DFT results

Compound; Symmetry; Case; Theory; Remark; Result
bare Ir(111); -; Cl atom (bonded to Ti) of intact adsorbed TiCl4, coverage 0.98 per nm²; PBEsol ΔSCF on r²SCAN+rVV10 geometries; not checked against measurements; ΔBE(Cl 2p3/2) vs. Cl bonded to Ti in TiCl₄(g) (adsorbate-free surface work function Φ added) -2.57 eV
m-phase ZrO₂ (P21/c) containing aluminum at 6.25% and tungsten at 3.12% of all cations; -; relaxed lattice parameters and positions (zero stress), one Zr₂₉Al₂WO₆₄ SQS, no configurational averaging; DFT-LDA; not checked against measurements; mean optical dielectric constant 5.29
amorphous In-Ga-Zn oxide (In:Ga:Zn = 5:1:6); -; "O atom (bonded to 3 In and 1 Zn; to 3 In without the defect; 2.72 Å from the defect) at an O vacancy holding one H (charge -1; as H on metal; the missing O was bonded to 3 In; nearest metals In at 1.9 Å, In at 2.2 Å, In at 2.4 Å, In at 2.5 Å and Ga at 3.6 Å)"; LAK on r²SCAN geometries; "such values missed their lab check; a learned potential made the glass; it may ionize in a larger cell; metals trap two of the electrons, and in HSE06 such forms are almost never as stable as charge +1; includes a lasting rearrangement of the glass"; nuclear quadrupole coupling constant C_Q of ¹⁷O 1.73 MHz
zirconium–antimony neutral-atom pair in isolation; -; unrestricted formalism, lowest electronic state obtained; scalar-relativistic r²SCAN; -; "⟨S²⟩ at 0.8 Å 0.75; ⟨S²⟩ at 0.9 Å 0.75; ⟨S²⟩ at 1 Å 0.75; ⟨S²⟩ at 1.1 Å 0.75; ⟨S²⟩ at 1.2 Å 1.26; ⟨S²⟩ at 1.3 Å 3.76"
short-circuited MIM structure (insulator: wurtzite GaN(0001), electrodes: RuAl(110)); -; 8 cation planes in the film, lattice mismatch taken up by straining the CsCl-type RuAl, sharp-interface monodomain model; PBEsol with a finer k-mesh on r²SCAN+rVV10 geometries; "the same calculation in HSE06 missed its lab check; the electrode is strained by up to 7.6%; in GaN, electron barriers came out too high and hole barriers too low"; "electron barrier Φe at the interface with negative bound polarization charge 0.66 eV; Φn (P pointing toward the interface) 1.01 eV; hole Schottky barrier height with polarization pointing away from the interface 1.25 eV; depth of the valence-band maximum below the electrode Fermi level (P toward the interface) 0.90 eV"
InGaZnO₄ (amorphous); -; "Ga atom (bonded to 4 O; 3.34 Å from the defect) at an O vacancy (charge +2; the missing O was bonded to 3 In and 1 Zn; nearest metals Zn at 1.7 Å, In at 2.2 Å, In at 2.3 Å, Ga at 3.1 Å and Ga at 3.3 Å)"; r²SCAN; "not checked against measurements; a learned potential made the glass; includes a lasting rearrangement of the glass; without the cell's charged background, about 0.2 eV higher per unit of positive charge; with the core hole its sign may differ"; "initial-state ΔBE(Ga 1s) vs. the Ga mean in the defect-free film -0.01 eV; defect-induced initial-state shift in the Ga 1s binding energy of the same atom 0.40 eV"
single copper atom substituted into the rhodium lattice 2.2 Å beneath the (111) face; -; -; BEEF-vdW on rescaled rev-vdW-DF2 geometries; the same calculation in rev-vdW-DF2 missed its lab check on pure metals; "substitution energy of Cu for Rh relative to bulk Cu and bulk Rh 0.24 eV; ΔE_seg (this site minus the equivalent site at 4.3 Å depth) -0.22 eV"
Ruddlesden-Popper Ca2HfO4; -; (001) film at 0% biaxial strain, space group Pbca; r²SCAN+rVV10; not checked against measurements; "effective number of neighbours coordinating hafnium 6; maximum hafnium offset with respect to its site in the ideal structure 0.00 Å; maximum oxygen offset with respect to its site in the ideal structure 0.60 Å"
(101)-oriented α-cristobalite SiO₂ with a single-silanol surface concentration of 4.9 × 10¹⁴ cm⁻²; -; intact adsorbed InMe3, surface coverage 0.61 nm⁻²; r²SCAN on r²SCAN+rVV10 geometries; -; vacuum level with the adsorbate relative to that of the adsorbate-free surface -0.10 eV
a-InGaZnO (In:Ga:Zn = 1:3:6); -; O atom (neighbours Ga at 1.89 Å (which has 4 O), Ga at 1.91 Å (4 O), Zn at 2.06 Å (5 O), Zn at 2.11 Å (4 O)), quenched structure 1, no defects, broadening of 1 eV, energy axis shifted so the ZnO peak matches experiment; r²SCAN with a full core hole; "not checked against measurements; a learned potential made the glass"; cross-section at the top of the only O K-edge NEXAFS peak 1.53 Mb
gas-phase abstraction Pt(MeCp)(CH3)3 + CH3 → Pt(cyclo[C(CH2)CHCHCHCH])(CH3)3 + CH4; -; -; transition-state theory with Eckart tunneling on ωB97M-V//ωB97X-D3(BJ); not checked against measurements; "log₁₀ reaction probability per collision (100 °C, high-pressure limit) -9.3; log₁₀ reaction probability per collision (200 °C, high-pressure limit) -8.4; log₁₀ reaction probability per collision (300 °C, high-pressure limit) -7.7; log₁₀ reaction probability per collision (400 °C, high-pressure limit) -7.2"
β-Si3N4; P63/m; vacancy of Si, net spin 0 μB at charge -2 and 1 μB at charge -3; HISS; "a lower electronic state was found; one vibration describes it poorly; such values missed their lab check"; "Huang–Rhys factor S for relaxation in charge state -2 from the geometry of charge state -3 28; 1D effective phonon energy ħΩ, charge -2, -2/-3 CCD 98 meV; Huang–Rhys factor S for relaxation in charge state -3 from the geometry of charge state -2 91; 1D effective phonon energy ħΩ, charge -3, -2/-3 CCD 37 meV"
Ce-substituted Pca2₁ ZrO₂, 3.12% of cation sites; -; zero external stress, one Zr₃₁CeO₆₄ SQS supercell, one domain, index 1 for the long axis and 3 for the polar axis, pointing along P relative to fluorite; r²SCAN; not checked against measurements; "elastic stiffness constant C44 85 GPa; elastic stiffness constant C55 81 GPa; elastic stiffness constant C66 118 GPa"
orthorhombic yttrium monosilicide; Cmcm; interstitial O atom; LAK + defect scattering theory; not checked against measurements; average residual resistivity per at.% over crystal directions, dilute limit 33.5 μΩ cm per at.%
CH₃C(C)CHC(CH)CH₃ on the (0001) surface of ruthenium; -; -; rev-vdW-DF2; this method missed its lab check; formation energy relative to CH₄(g) and H₂(g) 4.42 eV
near-interface Si dangling bond backed by three Si, Al₂O₃ on Si(001); -; 0.9 Å into the Si from interface 1, the upper (001) face of Si against Al2O3, total charge 0, reaction: Si-H + H2O → Si-OH + H2; HSE; "one path at one site in one model; an end point may not be fully relaxed; the path dips below its end; not checked against measurements"; ΔE of the final state (reference: passivated site alone at q = 0 and free H₂O) 0.02 eV
dissociative electron attachment to gas-phase AsF₄ yielding AsF₃⁻ + F; -; -; CCSD(T)//ωB97X-D3(BJ); not checked against measurements; Eth (thermochemical, 0 K) 0.94 eV
a-InGaZnO (In:Ga:Zn = 1:1:2); -; "In atom (neighbours O at 2.07, 2.10, 2.13, 2.15 and 2.38 Å; nearest metal Ga at 3.10 Å), undefected host, quenched structure no. 3"; r²SCAN ΔSCF; "not checked against measurements; a learned potential made the glass"; In 3d core-level shift (CLS) from the mean In binding energy in the pristine film 0.10 eV
bixbyite In2O3; Ia-3; C on O's site next to C on O's site, charge +4, C1 symmetry, local vibrational mode: the highest of 6 found about its light atoms, shared by the defect's C and C; r²SCAN; further local modes may be missing; "fraction of the mode's kinetic energy on the defect C atom nearest to O 0.66; mode kinetic energy fraction on the defect C closest to C 0.31; angle between ⟨111⟩ and the displacement of the defect C atom closest to O 18 °"
diamond-cubic Ge; Fd-3m; vacancy of Ge next to interstitial F, net spin 1 μB at charge 0 and 2 μB at charge -1; DD-r²SCAN; "the spin is unsure; from an extrapolated curve; such barriers missed their lab check, and real ones can be far lower"; "classical barrier for electron capture at charge state 0 (configuration-coordinate diagram) 0.33 eV; classical thermal barrier for hole capture from the 1D configuration-coordinate model, starting charge state -1 0.22 eV"
cubic rhodium silicide; P2₁3; free-standing [111] nanowire (d = 1.04 nm), 54 atoms/cell, cell formula Rh₂₇Si₂₇; PBEsol on rescaled r²SCAN geometries; "this method missed its lab check on elements' work functions; partly reconstructed from the ideal cut"; work function Φ 4.80 eV
hydrogen–iridium neutral-atom pair in isolation; -; lowest electronic state found, relative to the separated-atom limit; scalar-relativistic r²SCAN; "not checked against measurements; lacks spin-orbit coupling, which matters here"; "two-body interaction energy at 1 Å separation 4.861 eV; two-body interaction energy at 1.1 Å separation 1.034 eV; two-body interaction energy at 1.2 Å separation -1.240 eV; two-body interaction energy at 1.3 Å separation -2.527 eV"
amorphous HfO2 with 6.7 OH per nm²; -; "(cyclopentadienyl)tris(dimethylamido)hafnium adsorbed on a full inhibitor layer of 2,2,6,6-tetramethyl-3,5-heptanedione (enol) (bound by Hthd + OH* → C11H19O2* + H2O; 1.7 per nm²), less one molecule per cell,, 1.19 nm² cell, gas at 10 Pa"; transition-state theory on optB88-vdW//r²SCAN+rVV10; "not checked against measurements; one patch of a glass that a learned potential made; with estimated vibrations"; log10 θ_mol,eq (fractional, non-reactive) at 250 °C -2.2
Si dangling bond backed by two Si and one Ge near the interface of the HfO₂/SiO₂ stack on Si₀.₇₅Ge₀.₂₅(001) strained to Si; -; 0.4 Å into the Si0.75Ge0.25 from interface 1, the upper (001) face of Si0.75Ge0.25 against SiO2, total charge 0, reaction: Si• + H2 → Si-H + H; r²SCAN+rVV10; "one path at one site in one model; the released atom ends up bonded, not free; the same calculation in HSE06 missed its lab check"; "IS energy referenced to the separated reactants, neutral dangling bond and gas-phase H₂ -0.35 eV; ΔE(∞), reactants and products each at infinite separation 1.18 eV"
clean copper (111) surface; -; inhibitor layer of butyltrihydroxysilane (bound by Si(nBu)(OH)3 → SiC4H11O3* + ½ H2), simulation cell cross-section 1.48 nm²; r²SCAN+rVV10; this method missed its lab check on layers' densities and losses; "reaction energy per added molecule from 4 to 4.7 per nm² -1.56 eV; reaction energy per added molecule from 4.7 to 5.4 per nm² -1.21 eV; reaction energy per added molecule from 5.4 to 6.1 per nm² 2.54 eV"
CuAu-I ordered In₀.₅Ga₀.₅As; P-4m2; Pt-on-Ga substitution, total spin moment of 1 μB in the 0 charge state and 0 μB in the -1 charge state; HSE; such values missed their lab check; "Franck–Condon relaxation energy in charge state 0 after a vertical transition from charge state -1 0.17 eV; Huang–Rhys factor S for relaxation in charge state 0 from the geometry of charge state -1 17; 1D effective phonon energy ħΩ, charge 0, 0/-1 CCD 9 meV; Franck–Condon relaxation energy in charge state -1 after a vertical transition from charge state 0 0.15 eV; Huang–Rhys factor S for relaxation in charge state -1 from the geometry of charge state 0 16; 1D effective phonon energy ħΩ, charge -1, 0/-1 CCD 8 meV"
the gas-phase dissociation SnF(NH2)3 → SnF(NH2)2 + NH2; -; -; CCSD(T)//ωB97X-D3(BJ); not checked against measurements; D_0 3.19 eV
the reactant complex of the gas-phase silylation RhCl(PF3)2 + Si2H6 → Rh(SiH3)(PF3)2 + SiH3Cl; -; singlet; ωB97M-V//ωB97X-D3(BJ); not checked against measurements; enthalpy relative to the separated reactants at 298 K -134.9 kJ/mol
reaction CH2CH* → CH2* + CH* on Si/Ti-terminated C54-TiSi2(131) (axes a < b < c); -; -; optB88-vdW//rev-vdW-DF2; the same calculation in rev-vdW-DF2 missed its lab check; Ea from the adsorbed reactant 1.26 eV
a-InGaZnO (In:Ga:Zn = 1:3:2); -; "O atom (bonded to 1 In, 1 Ga and 1 Zn; 3.15 Å from the defect) at an O vacancy (charge 0; the missing O was bonded to 2 Ga and 1 Zn; nearest metals Ga at 1.5 Å, Ga at 1.8 Å, Zn at 2.7 Å, Ga at 3.4 Å and Zn at 3.5 Å)"; LAK on r²SCAN geometries; "such values missed their lab check; a learned potential made the glass"; nuclear quadrupole coupling constant C_Q of ¹⁷O 3.99 MHz
O dangling bond (back-bonded to two Al atoms) with added H near the amorphous Al₂O₃/monolayer MoS₂ interface; -; 2.0 Å into the a-Al₂O₃ from interface 2; r²SCAN+rVV10; "one site in one model; a lower structure may be missing; a lower state of another sort isn't counted; not checked against measurements"; "Eb(H) at constant q = 0 (vs. free H atom, Eb > 0 means bound) 5.02 eV; binding energy (positive if bound) relative to a free H atom (Fermi level at the VBM of monolayer MoS2) 5.02 eV; binding energy (positive if bound) relative to a free H atom (Fermi level at mid-gap of monolayer MoS2) 4.48 eV; binding energy (positive if bound) relative to a free H atom (Fermi level at the CBM of monolayer MoS2) 3.62 eV"
reactant-side complex on the gas-phase abstraction pathway from In(CH₃)₃ + H to In(CH₂)(CH₃)₂ + H₂; -; spin doublet; ωB97X-D3(BJ); -; "S − ΣS(free reactants) at 298 K, 1 bar -82.4 J/(mol K); length of the additional In-H bond between the two reactants 1.74 Å; Mayer bond index of the additional In–H bond joining the two reactants 0.93; Hirshfeld charge of the first reactant fragment 0.17 e; total spin population on the atoms of the first reactant 0.99"